Simulation summary

## L12 PdCu3 in Pm-3m, +1.6% biaxial strain in the (001) plane, other dimensions held
MEAM (force field) results
energy relative to the unstrained cell: 6.120 meV/atom
mean in-plane stress, positive in tension: 4.882 GPa

## L12 InAg$_3$, -1.5% biaxial strain in the (001) plane
MACE-MPA-0 (machine-learned potential) results
energy relative to the unstrained cell: 1.623 meV/atom
mean in-plane stress, positive in tension: -0.963 GPa

## antifluorite rubidium telluride, -1% uniaxial strain along [001]
PET-OMAD-S (machine-learned potential) results
energy relative to the unstrained cell: 0.257 meV/atom
uniaxial stress, positive in tension: -0.166 GPa

## SiGe in No. 164, +3% biaxial strain in the (0001) plane, other dimensions held
SCAN results
energy relative to the unstrained cell: 25.50 meV/atom
mean in-plane stress, positive in tension: 5.864 GPa

## hexagonal close-packed osmium, +1.6% biaxial strain in the (0001) plane
SevenNet-0 (machine-learned potential) results
energy relative to the unstrained cell: 9.449 meV/atom
mean in-plane stress, positive in tension: 7.022 GPa

## beta-brass (ZnCu), -1% biaxial strain in the (111) plane
MACE-MPA-0 (machine-learned potential) results
energy relative to the unstrained cell: 2.088 meV/atom
mean in-plane stress, positive in tension: -2.620 GPa

## Zn$_2$SSe in No. 156, -1.5% biaxial strain in the (0001) plane, other dimensions held
MACE-MPA-0 (machine-learned potential) results
energy relative to the unstrained cell: 4.853 meV/atom
mean in-plane stress, positive in tension: -2.442 GPa

## GaInN$_2$ in No. 115, +2.4% uniaxial strain along [001], other dimensions held
SevenNet-0 (machine-learned potential) results
energy relative to the unstrained cell: 5.053 meV/atom
uniaxial stress, positive in tension: 4.824 GPa

## zinc-blende CdSe in F-43m, +2.4% biaxial strain in the (001) plane
vdW-DF-cx results
energy relative to the unstrained cell: 3.587 meV/atom
mean in-plane stress, positive in tension: 0.816 GPa

## delta-SnAu, +1.6% biaxial strain in the (11-20) plane, other dimensions held
r2SCAN results
remark: doubtful
energy relative to the unstrained cell: 6.713 meV/atom

## K2PtBr4 in P4/mmm, +1% biaxial strain in the (001) plane
LAK results
energy relative to the unstrained cell: 0.602 meV/atom
mean in-plane stress, positive in tension: 0.344 GPa

## dicopper oxide (Cu$_2$O) in No. 224, +1.5% uniaxial strain along [001], other dimensions held
r2SCAN results
energy relative to the unstrained cell: 1.118 meV/atom
uniaxial stress, positive in tension: 2.012 GPa